DFT-HSE06 gives Sr2Hf3O8 (C2/m) (pressurized to 1.5 GPa) a computed smallest direct gap of 6.184 eV.
DFT-r2SCAN gives CsRbLi2Sn2S4 (Cm) a computed smallest direct gap of 1.974 eV.
r²SCAN-L gives CuRhS2 (R-3m) a computed smallest direct gap of 1.083 eV.
HSE12s predicts that HfSH2 (R3m) has a computed smallest direct gap of 1.200 eV.
DD-RSH-CAM gives GaNH2 (P3m1) a computed smallest direct gap of 6.204 eV.
DFT-HSE06 gives Sn2Si3Ge5 (R3m) a computed smallest direct gap of 0.310 eV and a hole mass (harmonic mean over directions) of 0.103 m_e.
LAK predicts that Sc2InN3 (Pmmm) has a computed smallest direct gap of 1.365 eV.
GW (G0W0@PBE) gives AlVO4 (F-43m) (at 1.5 GPa) a computed smallest direct gap of 6.838 eV.
HSE12 gives Na2MgZrSe4 (P2/m) a computed smallest direct gap of 1.776 eV.
rev-vdW-DF2 predicts that AgBO2 (I-42d) has a computed smallest direct gap of 1.613 eV.
DFT-HSE06 gives Au2CdI4 (P-42m) a computed smallest direct gap of 1.894 eV.
HSE06+D3 gives Na2TeI6 (P-31m) a computed smallest direct gap of 2.691 eV.
DFT-HSE06 gives Ti2Ge5C7 (R3m) (-1.2% biaxial strain in the (0001) plane) a computed smallest direct gap of 2.188 eV.
evGW0@r²SCAN predicts that CdZn5Te6 (P-4m2) has a computed smallest direct gap of 2.288 eV.
TPSSh gives AgAsF4 (P4/mmm) a computed smallest direct gap of 2.615 eV.
GLLB-SC gives MgCdHgS3 (P-4m2) a computed smallest direct gap of 2.176 eV.
DFT-r2SCAN gives LaBiO2Se (P2_1/m) a computed smallest direct gap of 2.883 eV.
DFT-HSE06 gives Ga4AlAs3N2 (C2) (pressurized to 16 GPa) a computed smallest direct gap of 1.594 eV.
M06-SX predicts that In2GaAlAs4 (P3m1) (cell parameters taken from In2GaAlP4) has a computed smallest direct gap of 1.284 eV.
evGW0@PBEsol predicts that MgCd3S4 (I-42m) has a computed smallest direct gap of 2.759 eV.
r²SCANh predicts that Sr2AsCl (R-3m) ((0001)-plane biaxial strain: +1%) has a computed smallest direct gap of 2.225 eV.
DFT-HSE06 gives Al4SbPBi2 (I-4) a computed smallest direct gap of 1.219 eV and a hole mass (harmonic mean over directions) of 0.203 m_e.
vdW-DF3-opt1 gives PbTiO3 (Pm-3m) (cell parameters taken from PbWO3) a computed smallest direct gap of 1.738 eV.
DFT-HSE06 gives InWN3 (R3c) (cell parameters taken from YWN3) a computed smallest direct gap of 2.745 eV.